Within DFT-PBEsol, CaO3 [Aea2] (+1% biaxial strain in the (001) plane) is found to have a theoretical smallest direct gap of 2.331 eV.